DFT results

With r²SCAN, we obtain for Ba2Au4Ga3Si (P-4m2) a Vzz(Ba) of 0.91 ×10²¹ V/m², a Ba-site field-gradient asymmetry parameter of 0.88, an abs(CQ) for Ba of 5.19 MHz, a Ba NQR frequency ν_NQR (highest line) of 2.91 MHz, a Vzz(Si) of -2.72 ×10²¹ V/m² and a Si-site field-gradient asymmetry parameter of 0.00. Calculations on CsUTe2Cl (P21/m) with r2SCAN+rVV10 yield a convex hull distance ΔE_hull of 76 meV per atom, an E_coh per atom of 4.11 eV per atom and a mass density of 5.58 g/cm3. Calculations on Li4P2O7 (P2_1/c) with r²SCAN yield a bulk modulus of 60 GPa. With r2SCAN shifted to the HSE06 gap, we obtain for ScNbIr2Sb2 (Pmn2_1) a refractive index at 589 nm for light polarized along a of 4.75, a n (E ∥ b, λ = 589 nm) of 4.74 and a nc(589 nm) of 4.74. Calculations on CrPd14Cu (P4/mmm) with r²SCAN yield a Bader volume averaged over Cr sites of 10.3 Å3, a Bader volume averaged over Pd sites of 15.2 Å3 and a Bader volume averaged over Cu sites of 11.2 Å3. Calculations on SrPdCuAl (R3m) with r²SCAN yield a DOS(EF) of 0.47 per eV per atom. Calculations on La5Se7 (C2/m) with r2SCAN+rVV10 yield an intraband plasma frequency of 1.75 eV, an rms band velocity at the Fermi level of 4.72 ×10⁵ m/s, a bulk resistivity × electron mean free path of 77.0 ×10⁻¹⁶ Ω m², a minimum plasma energy ħω_p of 0.84 eV, a maximum Drude plasma frequency of 2.62 eV and a ρ × λ (best axis) of 36.0 ×10⁻¹⁶ Ω m². With r²SCAN, we obtain for ZrRu4Al3 (P4/mmm) a L* value of 66, a color coordinate a* of 2, a CIE b* of -10 and a colour coordinate C* (CIELAB) of 10. Calculations on NiAl2O4 (Imma) with r2SCAN+U yield a mean Bader effective charge QB of Ni of 1.33 e, a mean Bader effective charge QB of Al of 2.58 e and a mean Bader effective charge QB of O of -1.62 e. Calculations on PbCu4(SeO3)4Br2 (C2/c) with HSE yield a calculated minimum vertical gap between the valence and conduction bands of 2.76 eV and a calculated band gap including spin-orbit coupling of 2.59 eV. Calculations on Ca2Zn5Ge (Cmcm) with r²SCAN yield an unscreened Drude ħω_p of 3.76 eV, a smallest principal Drude plasma energy ħω_p of 3.17 eV, a lowest bulk plasmon energy of 12.55 eV, a plasmonic quality factor −ε1/ε2 at 633 nm of 0.19, a solar absorptance at zero transmittance of 36 % and a luminous transmittance of a 10 nm thick film of 25 %. Calculations on CaCuAs2 (Cmcm) with r²SCAN yield a Bader volume averaged over Ca sites of 14.2 Å3, a Bader volume averaged over Cu sites of 14.4 Å3 and a Bader volume averaged over As sites of 25.4 Å3. With r2SCAN+U, we obtain for CaCoPoO5 (C2/c) an electron effective mass m* of 0.50 m₀. Calculations on double perovskite La2CuIrO6 (P-1) with r2SCAN+U yield a shortest Cu–O distance of 1.97 angstrom, a shortest Ir–O distance of 1.99 angstrom and a shortest La–O distance of 2.41 angstrom. Calculations on Sm2Ni2In (Cmmm) with r²SCAN yield a bulk modulus of 79 GPa. With r2SCAN+rVV10, we obtain for BaPuO2(TeO3)2 (C2/m) a Bader volume averaged over Ba sites of 24.1 Å3, a Bader volume averaged over Pu sites of 14.2 Å3, a Bader volume averaged over Te sites of 19.3 Å3 and a Bader volume averaged over O sites of 15.4 Å3. With r²SCAN, we obtain for Sc3PdSe (Cmcm) an unscreened Drude ħω_p of 2.52 eV, a smallest principal Drude plasma energy ħω_p of 1.79 eV, a lowest bulk plasmon energy of 12.19 eV, a plasmonic quality factor −ε1/ε2 at 633 nm of 0.13, a solar absorptance at zero transmittance of 51 % and a luminous transmittance of a 10 nm thick film of 47 %. With r²SCAN, we obtain for Ti8Cu3Ag (P4/mmm) a Re εr at 633 nm wavelength of -1.6 and an ε″(633 nm) of 30. Calculations on Nb2Ru3Pd3 (Pmmm) with r²SCAN yield a ΔHf of -0.27 eV per atom. Calculations on Mn(PO4)(OH) (P-1) with r2SCAN+U yield a hole effective mass mh* at 13° from the (100) normal of 2.0 m₀, a hole effective mass at 28° from [011] of 3.4 m₀ and a hole effective mass at 11° from [01−1] of 17 m₀. Calculations on CuInSb2Se5 (Cmc21) with r2SCAN+rVV10 yield a Vzz(Cu) of -1.89 ×10²¹ V/m², a Cu-site field-gradient asymmetry parameter of 0.06, an abs(CQ) for Cu of 10.1 MHz, a Cu NQR frequency ν_NQR (highest line) of 5.03 MHz, a Vzz(In) of 9.88 ×10²¹ V/m² and an In-site field-gradient asymmetry parameter of 0.39. With r²SCAN, we obtain for SrCaAu4Zn2 (R-3m) a (ρλ)_max (worst transport axis) of 33.1 ×10⁻¹⁶ Ω m². Calculations on ordered Hg0.4Cd0.6Se0.2S0.8 (I-4m2) with r2SCAN+rVV10 yield a ratio of bulk modulus to shear modulus of 4.33, a longitudinal speed of sound of 3.57 km/s, a sound velocity vT (shear mode) of 1.50 km/s, a mean sound velocity vm of 1.70 km/s, a Debye temp. of 171 K and a theoretical minimum κL of 0.42 W/m·K. With r²SCAN, we obtain for MnGa12 (Im-3m) a d ln M/d ln V of 1.16 and a modulus of hydrostatic compression of 67.2 GPa.